formula, space group, functional, remark, energy of mixing from CoNiAs2 and CoNiP2 in the Pmma structure [meV/atom]
ordered CoNiAs0.5P1.5, No. 25, LDA, doubtful: the cell and its end members may not have kept one structure, 11.78
ordered CoNiAs1.5P0.5, No. 25, PBEsol, doubtful: the cell and its end members may not have kept one structure, 10.39
CoNiAsP, Pmm2, PBEsol, doubtful: the cell and its end members may not have kept one structure, 15.93